Simulation summary

Q: What does RPBE//rev-vdW-DF2 give for the reaction Al(MeCp)(CH3)2* → Al(MeCp)(CH3)* + CH3* on Al-terminated D023-ZrAl3(110) (remark: no saddle was found on the path)?
A: The activation energy along the proposed path, from the adsorbed reactant is 0.00 eV and the top of the proposed energy profile, with the gas-phase reactant as the zero of energy is -0.15 eV.

Q: What does PBEsol on HSE06+D3(BJ) geometries give for an S vacancy (charge -1; spin moment 1 μB; 1.5 Å into the monolayer MoS2 from the interface; nearest its centre are S at 0.7 Å, Mo at 2.2 Å and Mo at 2.4 Å) in a stack of amorphous SiO2 on monolayer MoS2 (remark: atoms' shifts narrowly missed their lab check; one small model of the interface; includes a wider rearrangement of the stack; atoms move off their sites)?
A: The initial-state contribution to the defect-induced S 2p binding-energy shift of an atom 4.2 Å from the defect's center is -0.35 eV, the initial-state contribution to the defect-induced Mo 3d binding-energy shift of an atom 4.3 Å from the defect's center is -0.21 eV, the initial-state contribution to the defect-induced S 2p binding-energy shift of an atom 4.4 Å from the defect's center is -0.32 eV and the initial-state contribution to the defect-induced Mo 3d binding-energy shift of an atom 4.5 Å from the defect's center is -0.17 eV.

Q: What does ωB97M-V//ωB97X-D3(BJ) give for the gas-phase formation of AlH(OH)2 and CH4 from AlH(CH3)(OH) and H2O by protonolysis?
A: The heat of reaction ΔH at 298 K is -138.9 kJ mol⁻¹, the Gibbs free energy of the products relative to the reactants at 100 °C and 1 bar is -132.3 kJ mol⁻¹, the Gibbs free energy of the products relative to the reactants at 200 °C and 1 bar is -130.8 kJ mol⁻¹, the Gibbs free energy of the products relative to the reactants at 300 °C and 1 bar is -129.3 kJ mol⁻¹ and the Gibbs free energy of the products relative to the reactants at 400 °C and 1 bar is -127.7 kJ mol⁻¹.

Q: What does r2SCAN on r2SCAN+rVV10 geometries give for intact adsorbed GaMe3 on bare W(110) (coverage 0.88 per nm²) (remark: at best metastable, as a reacted form is lower)?
A: The surface work function in the presence of the adsorbate is 4.48 eV.

Task: estimate the r2SCAN result for Cl on C's site in C (Fd-3m) (net spin 2 μB at charge +1 and 3 μB at charge 0) (remark: the spin is unsure; such values missed their lab check).
Answer: Franck–Condon relaxation energy in charge state +1 after a vertical transition from charge state 0 0.62 eV, dimensionless Huang–Rhys coupling constant S for the defect relaxing in charge state +1 from its charge 0 geometry 9.9, effective phonon frequency ħΩ for charge state +1 in the +1/0 configuration coordinate diagram 63 meV, Franck–Condon relaxation energy in charge state 0 after a vertical transition from charge state +1 0.78 eV, dimensionless Huang–Rhys coupling constant S for the defect relaxing in charge state 0 from its charge +1 geometry 12 and effective phonon frequency ħΩ for charge state 0 in the +1/0 configuration coordinate diagram 65 meV

Q: What does RPBE give for a single Cr adatom on bare tetragonal W2N(001), of the β-Mo2N type (remark: the same calculation in r2SCAN+rVV10 missed its lab check on barriers; the adatom is metastable, as it's lower once it enters or rearranges the surface; it may sink or react before it hops; the surface is metastable, as it has a lower form)?
A: The minimum activation energy for surface diffusion by hopping is 0.585 eV.

Q: What does r2SCAN+rVV10 give for the reaction Si-O + HCl → Si-Cl + H-O of one molecule with one Si-O bond in amorphous SiOCN with 11% H (modelled as Si40O40N18C10H14) (at one 1.63 Å bond picked for a low transition state and for a low product, with the attacked Si bonded to 4 O, and the leaving O to 2 Si at an angle of 144° to the bond, with the molecule beside it, before it reacts) (remark: the glass is a bond-switching model)?
A: The r(Si_attacked–O_leaving) is 1.63 Å, the distance between the attacked Si and the Cl of the molecule is 4.32 Å, the distance d(Cl–H) between the molecule's Cl and the H being transferred is 1.30 Å and the distance d(O–H) between the leaving and transferred atoms is 5.39 Å.

Task: estimate the TASK on r2SCAN geometries result for AlP (F-43m) with O on 3.12% of the P sites (7.6×10²⁰ cm⁻³) (periodic array of neutral dopants, at the undoped r2SCAN lattice, site symmetry 3m, no spin-orbit coupling) (remark: not checked against measurements).
Answer: relative conduction band velocity at EF assuming one electron per dopant (doped over undoped, with the dopant-array band-folding correction) 0.90, spectral weight of the unfolded conduction band at the level corresponding to one electron per dopant 76 %, projection of the conduction band onto O atoms at the Fermi energy for one electron per dopant atom 2.7 % and projection of the pristine host conduction band onto the atom the dopant replaces, at the Fermi energy assuming one electron per dopant 1.6 %

Task: estimate the transition-state theory on rev-vdW-DF2//r2SCAN+rVV10 result for the etch step CH3F(g) → CH3 (on 1 Mo) + F (on 1 Mo) (CH3F breaking its C-F bond) on unmodified β-Mo2N(001) surface (1.44 nm² surface cell) (remark: not checked against measurements; its electronic state is in doubt; r2SCAN+rVV10's magnetism here may be an artefact; the surface is metastable, as it has a lower form).
Answer: base-10 logarithm of the forward rate per unoccupied site in s⁻¹, from the gas at 1 Torr, 25 °C -0.7, base-10 logarithm of the forward rate per unoccupied site in s⁻¹, from the gas at 1 Torr, 250 °C 1.0, base-10 logarithm of the forward rate per unoccupied site in s⁻¹, from the gas at 1 Torr, 600 °C 2.3, log10 of the kinetic constant in s⁻¹ for the adsorbed molecule passing over the barrier at 25 °C 3.2, log10 of the kinetic constant in s⁻¹ for the adsorbed molecule passing over the barrier at 250 °C 7.7 and log10 of the kinetic constant in s⁻¹ for the adsorbed molecule passing over the barrier at 600 °C 10.1

Q: What does rev-vdW-DF2 give for HCOOH* + Br* → HCOO* + HBr* on Mo(321) (6.3 Br/nm² precoverage) (surface cell area 1.11 nm²) (remark: this method missed its lab check on clean surfaces' barriers; the layer rearranges into a higher form than its reference, and a lower one may exist)?
A: The Ea relative to separately adsorbed reactants is 1.20 eV and the Ea,rev (from separately adsorbed products) is 0.18 eV.

Task: estimate the rev-vdW-DF2//r2SCAN+rVV10 result for the reaction Ga(HCOO)2* + F* + HCOOH(g) → Ga(HCOO)3* + HF(g) at the added Ga atom (originally bonded to 6 F) on GaF3(01-12) with one added GaF3 unit (2.01 nm² cell) (remark: not checked against measurements; a state is an ion pair, not a neutral adsorbed molecule; a state may be metastable).
Answer: reaction energy of ligand uptake -0.05 eV

Q: What does LDA give for polar orthorhombic (Pca21) ZrO2 with Ge on 6.25% of the cation sites and Ce on 6.25% of the cation sites (stress-free, one quasi-random Zr28Ge2Ce2O64 cell) (remark: not checked against measurements; uncertain, as one strain is very soft)?
A: The Hill-averaged bulk modulus is 207 GPa and the arithmetic mean of the Voigt and Reuss shear moduli is 84 GPa.

Q: What does rev-vdW-DF2 give for the band of the bend of CH bonded to two C and Ru (the 6th highest in wavenumber of 7 such; 3 modes per cell) at the reacting site after the step C5H5* → C5H4* + H* (earlier: Cp is adsorbed alone) on bare Ru(0001) (1.0 nm² cell) (remark: not checked against measurements; the product may have lower forms)?
A: The absolute IR intensity A per cell (E-field perpendicular to the surface) is 22 km/mol.

Q: What does HSE06 give for a Sn atom occupying an Al lattice site in rhombohedral lanthanum aluminate (#167) (most stable configuration of each charge state) (remark: rough, as the host's stress is far from linear; not checked against measurements)?
A: The relaxation volume for q = +1, EF at the VBM is 13.5 Å^3, the relaxation volume (charge state +1, electron reservoir at the CBM) is 12.0 Å^3, the formation energy shift per percent of tensile biaxial (001) strain, q = +1, at EF = EV is -283 meV/% and the strain derivative of the defect formation energy under uniaxial tension along [100], charge state +1, Fermi level at the VBM is -62 meV/%.

Q: What does CCSD(T)//ωB97X-D3(BJ) give for the gas-phase dissociative electron attachment e⁻ + HfCl4(NCMe) → HfCl3(NCMe) + Cl⁻ (NCMe: acetonitrile) (remark: not checked against measurements)?
A: The minimum energy thermochemically required for the reaction at 0 K is 1.12 eV.

Task: estimate the rev-vdW-DF2//r2SCAN+rVV10 result for the reaction O-H* + Al(acac)3 → O-Al(acac)2* + Hacac (first ligand exchange) on hydroxylated α-Al2O3(0001) surface bearing 15.3 bridging OH per nm² (1.37 nm² supercell) (remark: not checked against measurements; a bond of the adsorbed molecule has already changed; includes a rearrangement of the surface).
Answer: energy of adsorption of the unreacted species (exothermic taken as negative) -1.33 eV

Q: What does HSE06-D3(BJ)//r2SCAN+rVV10 give for the etch step (*Si)(*SiH)2Si• + SF4(g) → (*Si)(*SiH)2SiF + SF3(g) (the dangling bond taking F from SF4) on Si(110), with one H on each top Si atom (1.25 nm² cell) (remark: this method missed its lab check on barriers; its electronic state is in doubt; semilocal DFT tends to lower or remove radicals' barriers)?
A: The backward barrier from the surface-bound products is 1.99 eV.

Task: estimate the r2SCAN molecular dynamics result for one impact of a neutral 50 eV Ar atom on α-cristobalite SiO2(101) with 4.9 F per nm² (incident along the normal, aimed at a point 0.1 Å from the highest Si atom, on a line that passes 0.72 Å from F 1.3 Å above the top and 0.10 Å from Si 0.1 Å below the top, slab at 0 K, depths below the host's highest atom, negative above it) (remark: one trajectory, not a mean).
Answer: ΔPE at 26.2 fs 11.40 eV, ΔPE at 37.8 fs 18.50 eV, ΔPE at 65.9 fs 26.06 eV, ΔPE at 94.2 fs 24.85 eV, ΔPE at 140.2 fs 24.57 eV and ΔPE at 168.9 fs 21.70 eV

Q: What does r2SCAN give for a Zn atom (bonded to 3 O; to 4 O without the defect; 1.61 Å from the defect) at an O vacancy (charge 0; the missing O was bonded to 1 Ga and 3 Zn; nearest metals Zn at 1.6 Å, Zn at 1.7 Å, Ga at 1.8 Å, Zn at 2.3 Å and Zn at 3.5 Å) in a-Ga-Zn-O (cation ratio Ga:Zn = 1:2) (remark: not checked against measurements; a learned potential made the glass; with the core hole its sign may differ)?
A: The initial-state Zn 1s core-level shift (CLS) from the mean Zn binding energy in the defect-free film is 0.81 eV and the change in the atom's initial-state Zn 1s binding energy on introducing the defect is 0.94 eV.

Q: What does DD-PBE0 on HSE06 geometries give for a Pd atom occupying a Zr lattice site in monoclinic zirconia (charge -3, spin 1/2, about C1 symmetry, nucleus: O with 2 Zr at 1.96 to 2.05 Å and 1 Pd at 2.16 Å, 2.16 Å from the atom with the most spin)?
A: The isotropic ¹⁷O hyperfine constant A_iso is -54.1 MHz, the anisotropic ¹⁷O hyperfine coupling constant b (A∥ = a + 2b) is -7.42 MHz, the ¹⁷O NQCC is -1.26 MHz and the spin-up minus spin-down electron count in the atom's Voronoi cell is 0.051 electrons.

Q: What does r2SCAN with half a core hole give for an O atom (of a hydroxyl; neighbours Ga at 1.94 Å (which has 4 O), Zn at 2.08 Å (4 O), Zn at 2.11 Å (4 O); H at 0.986 Å; 0.99 Å from the defect) at interstitial H (charge +1; as a hydroxyl; nearest metals Zn at 2.5 Å, Ga at 2.5 Å, Zn at 2.5 Å, Ga at 2.7 Å and Zn at 3.0 Å) in low-density a-InGaZnO4 (ρ = 5.53 g/cm³) (remark: such values missed their lab check; a learned potential made the glass)?
A: The O K-edge NEXAFS onset shift referenced to the same atom without the defect is 2.40 eV and the ΔE_centroid (O K-edge XAS, relative to the same atom without the defect) is 1.30 eV.

Task: estimate the r2SCAN result for an O atom (bonded to 1 In and 3 Zn; 2.73 Å from the defect) at an O vacancy holding one H (charge -1; as H on metal; the missing O was bonded to 1 In and 3 Zn; nearest metals Zn at 1.9 Å, Zn at 2.0 Å, Zn at 2.1 Å, In at 2.2 Å and Zn at 3.1 Å) in a-In-Zn-O (cation ratio In:Zn = 1:3) (remark: such values missed their lab check; a learned potential made the glass; it may ionize in a larger cell; metals trap two of the electrons, and in HSE06 such forms are almost never as stable as charge +1).
Answer: nuclear quadrupole coupling constant C_Q of ¹⁷O -2.16 MHz and quadrupolar asymmetry parameter ηQ 0.79

Task: estimate the rev-vdW-DF2 with HSE06 band edges result for a Na atom occupying an Al lattice site in InAlP2 (#115) (using elemental reference phases for the atomic chemical potentials) (remark: not checked against measurements).
Answer: E_form (EF at midgap) 2.39 eV and most stable charge state with the Fermi level at midgap -2 e

Task: estimate the PBE0-D3(BJ)/SMD//B3LYP-D4 result for HF attack with H3O⁺ on the Ge-Ge bond of GeH2(OH)-GeH3 in aqueous solution (germanium cluster model) (microsolvated by 3 additional H2O, c(preassociated etchant) = 1 mol/L, direct path without an adduct) (remark: this method missed its lab check; ωB97M-V's barriers for Ge and SiGe are far above those from measured etch rates).
Answer: Gibbs free energy barrier at 25 °C (largest rise from the reactants or any preceding minimum) 155.5 kJ mol⁻¹ and lg(k/s⁻¹) per bond from Eyring theory at 25 °C and c(preassociated etchant) = 1 mol/L -14.4